DFT results

At the rev-vdW-DF2 level, the elementary step O₂* → 2O* on Rh(111) with an O precoverage of 11.9 × 10¹⁴ atoms/cm² (slab area 1.01 × 10⁻¹⁴ cm² per cell) shows a O-O distance in the transition state (breaking bond) of 1.82 Å, a magnitude of the transition state's imaginary frequency (rigid slab) of 327 cm-1, a net Bader charge on the adsorbate in the transition state of -0.87 e and a zero-point correction to the forward barrier of -0.03 eV.